InGa₂B₂N₅ (P1, No. 1) by PBEsol (remark: doubtful: it relaxed to a cell whose proportions differ from the given one's by over 8%) → mixing energy relative to InGa₄N₅ and InB₄N₅ in the Cm structure 90.45 meV per atom, directionally averaged hole effective mass (harmonic mean) 1.177 m₀
In2GaB7N10 (P1) by r²SCAN → mixing energy relative to InGa₄N₅ and InB₄N₅ in the Cm structure 57.00 meV per atom